Computed values

Q: What does ωB97X-D3(BJ) give for the TS of the protolysis BBr₃(g) + N₂H₄(g) → BBr₂NHNH₂(g) + HBr(g) (on the S = 0 spin surface)?
A: The breaking B–Br bond length is 2.97 Å, the order of the breaking boron-bromine bond from Mayer analysis is 0.26, the breaking H–N bond length is 1.16 Å, the order of the breaking hydrogen-nitrogen bond from Mayer analysis is 0.58, the distance between the B and N atoms of the bond being made is 1.51 Å and the B–N Mayer bond order (forming bond) is 1.13.